Computed values

r²SCAN gives orthorhombic Ca$_2$HfS$_4$ (#65) a density of states effective mass for electrons of 0.81 mₑ, an effective conduction band density of states (300 K) of 1.8e+19 cm^-3, an energy difference between the first and second conduction bands of 0.47 eV, a m$_h$* of 0.70 mₑ, a hole density-of-states effective mass of 0.88 mₑ and an effective DOS N$_v$ (T = 300 K) of 2.1e+19 cm^-3.

r²SCAN gives monoclinic Al$_2$GeO$_4$(OH)$_2$ (#15) a single-crystal elastic constant C11 of 293 GPa, a single-crystal elastic constant C12 of 106 GPa, a single-crystal elastic constant C13 of 65.9 GPa, a single-crystal elastic constant C22 of 213 GPa, a single-crystal elastic constant C23 of 50.8 GPa and a single-crystal elastic constant C33 of 242 GPa.